Nb1 O4 Ti1 in P21/c, monoclinic / SevenNet-0 (machine-learned potential) / min. optical phonon freq. at Γ (imag. as negative): -124.7 1/cm
Cr2 Mo1 S8 W1 in P3m1, trigonal / r2SCAN+rVV10 (remark: doubtful: the gap is so narrow that the bands may be inverted) / conduction-band effective mass: 1.25 m₀
Cs1 Na1 Te1 in P4/nmm, tetragonal / PBEsol / theoretical energy gap: 2.03 eV
Ni3Ag3Sn2 in P-4m2, -3% biaxial strain in the (110) plane / PBE+SOC / density of electronic states g(E) within roughly 0.2 eV on either side of the Fermi level: 0.543 states/eV per atom